Simulation summary

* Ni3Au2CuSn6 (P-31m): hybrid DFT (HSE06) theoretical band gap E_g 0.00 eV
* Mg2Ga2S5 (P-3m1), neutral S_Ga center, 36-site supercell: DFT (LDA) theoretical max. energy gap near E_F 0.597 eV, theoretical E_gap (HOMO-LUMO) 0.000 eV
* HfNi2Ru4Zn (Amm2): WC (remark: doubtful: it includes the strain energy of another functional's geometry) mixing energy relative to HfNi6Zn and HfRu6Zn in the P-6m2 structure 6.643 meV/atom
* NbMoSi (P-62m), (10-10) surface, 17.9 Å film: TASK DOS within ~0.2 eV of E_F 0.424 states/eV per atom